First-principles data

Si(110) with a monolayer of H (one on each outermost Si atom), etch step (*Si)(*SiH)2Si(OH) + H2O(g) → (*SiH)2Si(OH)2 + *SiH (H2O breaking the Si-Si back bond), simulation cell of 1.25 nm² / transition-state theory on HSE06-D3(BJ)//r2SCAN+rVV10 with a CCSD(T) cluster correction (remark: r2SCAN+rVV10 missed its lab check on barriers) / log10 of the rate of crossing the barrier in s⁻¹ (from the gas at 1 Torr, per free site, 25 °C) -19.4 / log10 of the rate of crossing the barrier in s⁻¹ (from the gas at 1 Torr, per free site, 250 °C) -10.0 / log10 of the rate of crossing the barrier in s⁻¹ (from the gas at 1 Torr, per free site, 600 °C) -4.8 / log10 of the rate constant of crossing the barrier in s⁻¹ (from the adsorbed state, 25 °C) -14.4 / log10 of the rate constant of crossing the barrier in s⁻¹ (from the adsorbed state, 250 °C) -3.1 / log10 of the rate constant of crossing the barrier in s⁻¹ (from the adsorbed state, 600 °C) 2.9
otherwise H-covered Ge(110), reaction Si2H6(g) → SiH3* + SiH3* (dissociative adsorption) at two bonded surface atoms (bare Ge and bare Ge), 1.36 nm² cell / transition-state theory on r2SCAN+rVV10 (remark: this method missed its lab check on barriers) / log10 of the rate of crossing the barrier in s⁻¹ (from the gas at 1 Torr, per free site, 300 °C) -2.3 / log10 of the rate of crossing the barrier in s⁻¹ (from the gas at 1 Torr, per free site, 400 °C) -1.8 / log10 of the rate of crossing the barrier in s⁻¹ (from the gas at 1 Torr, per free site, 500 °C) -1.3 / log10 of the rate constant of crossing the barrier in s⁻¹ (from the adsorbed state, 300 °C) 5.0 / log10 of the rate constant of crossing the barrier in s⁻¹ (from the adsorbed state, 400 °C) 6.0 / log10 of the rate constant of crossing the barrier in s⁻¹ (from the adsorbed state, 500 °C) 6.7
a-SiO2 with a free-OH surface coverage of 1.4 groups/nm², etch step (*O)3Si(OH) + HCl(g) → (*O)3SiCl + H2O(g) (HCl replacing OH), Si site with initial Si-O bond lengths of 1.62, 1.64, 1.64 and 1.66 Å, cleavage of the 1.62 Å bond, 1.45 nm² surface cell / transition-state theory on rev-vdW-DF2//r2SCAN+rVV10 (remark: r2SCAN+rVV10 missed its lab check on barriers; one patch of a glass that a learned potential made; one site of one small amorphous model; other bonds change too; the surface is metastable, as it has a lower form) / log10 of the rate of crossing the barrier in s⁻¹ (from the gas at 1 Torr, per free site, 25 °C) -11.8 / log10 of the rate of crossing the barrier in s⁻¹ (from the gas at 1 Torr, per free site, 250 °C) -5.9 / log10 of the rate of crossing the barrier in s⁻¹ (from the gas at 1 Torr, per free site, 600 °C) -2.8 / log10 of the rate constant of crossing the barrier in s⁻¹ (from the adsorbed state, 25 °C) -7.5 / log10 of the rate constant of crossing the barrier in s⁻¹ (from the adsorbed state, 250 °C) 0.7 / log10 of the rate constant of crossing the barrier in s⁻¹ (from the adsorbed state, 600 °C) 5.1
H-covered 4H-SiC(0001) with one adatom bound to each topmost Si, etch step (*C)3SiH + CF3(g) → (*C)3Si• + CHF3(g) (CF3• taking H), simulation cell of 0.98 nm² / transition-state theory on HSE06-D3(BJ)//r2SCAN+rVV10 with a CCSD(T) cluster correction (remark: this method missed its lab check on barriers; on the hexagonally stacked one of this polytype's two terraces; semilocal DFT tends to lower or remove radicals' barriers) / log10 of the rate of crossing the barrier in s⁻¹ (from the gas at 1 Torr, per free site, 25 °C) 0.3 / log10 of the rate of crossing the barrier in s⁻¹ (from the gas at 1 Torr, per free site, 250 °C) 1.3 / log10 of the rate of crossing the barrier in s⁻¹ (from the gas at 1 Torr, per free site, 600 °C) 2.0 / log10 of the rate constant of crossing the barrier in s⁻¹ (from the adsorbed state, 25 °C) 8.8
Si(001)-(2×1)-Cl surface, reaction Ge2H6(g) + Cl* → GeH3* + GeH3Cl(g) (exchange with a surface group; the two bonds swap partners) at a surface Ge atom next to Ge, A = 2.36 nm² per surface cell / transition-state theory on rev-vdW-DF2//r2SCAN+rVV10 (remark: not checked against measurements) / log10 of the rate of crossing the barrier in s⁻¹ (from the gas at 1 Torr, per free site, 400 °C) -12.3 / log10 of the rate of crossing the barrier in s⁻¹ (from the gas at 1 Torr, per free site, 600 °C) -9.1 / log10 of the rate of crossing the barrier in s⁻¹ (from the gas at 1 Torr, per free site, 800 °C) -7.1 / log10 of the rate of crossing the barrier in s⁻¹ (from the gas at 1 Torr, per free site, 1000 °C) -5.7 / log10 of the rate constant of crossing the barrier in s⁻¹ (from the adsorbed state, 400 °C) -3.3
(0001) surface of β-Si3N4 terminated by OH (6.0 nm⁻²) and NH (6.0 nm⁻²), etch step (*N)2(*NH)SiF + HF(g) → (*N)2SiF2···*NH2 (HF adding across the Si-N back bond (to *NH)), simulation cell of 1.50 nm² / transition-state theory on HSE06-D3(BJ)//r2SCAN+rVV10 with a CCSD(T) cluster correction (remark: r2SCAN+rVV10 missed its lab check on barriers; the surface is metastable, as it has a lower form) / log10 of the rate of crossing the barrier in s⁻¹ (from the gas at 1 Torr, per free site, 25 °C) -15.0 / log10 of the rate of crossing the barrier in s⁻¹ (from the gas at 1 Torr, per free site, 250 °C) -7.6 / log10 of the rate of crossing the barrier in s⁻¹ (from the gas at 1 Torr, per free site, 600 °C) -3.6 / log10 of the rate constant of crossing the barrier in s⁻¹ (from the adsorbed state, 25 °C) -10.3 / log10 of the rate constant of crossing the barrier in s⁻¹ (from the adsorbed state, 250 °C) -0.7 / log10 of the rate constant of crossing the barrier in s⁻¹ (from the adsorbed state, 600 °C) 4.4